Q: What does CHGNet 0.3.0 (machine-learned potential) give for antiperovskite Ca3SnO ((111) plane strained biaxially by -0.75%)?
A: The strain-induced change in total energy is 0.576 meV/atom and the average in-plane stress (σ_xx + σ_yy)/2 (tensile > 0) is -0.583 GPa.

Task: estimate the DFT-HSE06 result for tetragonal Al1 Co2 Ge1 [P4/mmm].
Answer: incompressibility 179 GPa

Task: estimate the DFT-r2SCAN result for hexagonal Au1 I2 Rb1 [P6_3/mmc] (remark: doubtful).
Answer: harmonic mean of the directional hole effective masses 1.382 mₑ

Task: estimate the DFT-PBEsol result for cubic N2 P1 Rb1 [Fd-3m].
Answer: ν_VRH 0.230, longitudinal sound velocity v_l (polycrystalline) 8.490 km/s, isotropic aggregate V_S 5.026 km/s and Debye temperature Θ_D from the average sound velocity 702.3 K

Task: estimate the DFT-HSE06 result for 1T-silicon ditelluride (remark: doubtful).
Answer: near-Fermi-level density of states (DOS, window half-width ≈ 0.2 eV) 0.311 states/eV per atom

Q: What does MACE-MPA-0+D3(BJ) (machine-learned potential) give for triclinic Ba2 La1 O6 Ru1 [P-1] ((100) plane strained biaxially by +0.5%) (remark: not the ground state)?
A: The strain-induced change in total energy is 0.430 meV/atom and the average in-plane stress (σ_xx + σ_yy)/2 (tensile > 0) is 0.868 GPa.

Task: estimate the r2SCAN+SOC result for L10 NiFe.
Answer: theoretical VBM–CBM gap 0.00 eV

Q: What does DFT-r2SCAN give for MoNiAl [P-6m2]?
A: The near-Fermi-level density of states (DOS, window half-width ≈ 0.2 eV) is 0.919 states/eV per atom, the avg. Fermi velocity v_F is 2.551 10⁵ m/s, the spin polarization P close to the Fermi level is 38.69 % and the max. atomic spin moment m_s is 0.491 μB.

Q: What does DFT-PBEsol give for K2TlVSe4 [I-42m] (+2% uniaxial strain along [001])?
A: The softest optical mode frequency at q = 0 (negative if unstable) is 43.39 cm^-1.

Task: estimate the HSE06+BSE result for SrCaO2 [P4/mmm] (3 + 3 superlattice).
Answer: refractive index n at 589 nm with electron-hole interaction 2.022

Q: What does DFT-r2SCAN give for rhombohedral Pt3 S2 [R32]?
A: The volume per atom is 17.1 Å³/atom.

Q: What does DFT-r2SCAN give for Zr3SiSe [Cmcm] (+2.4% biaxial strain in the (001) plane)?
A: The maximum distance from Zr to its first-shell neighbors is 2.822 angstrom and the strain perpendicular to the (001) plane is -2.284 %.